five-coordinate site of α-AlF3(01-12), ligand transfer F* + AlCl(CH3)2 → Cl* + AlF(CH3)2, which hands Cl to a top Al atom (originally bonded to 5 F), 1.92 nm² surface cell | HSE06-D3(BJ)//r²SCAN+rVV10 (remark: not checked against measurements) | adsorption energy before reaction (negative if bound): -2.15 eV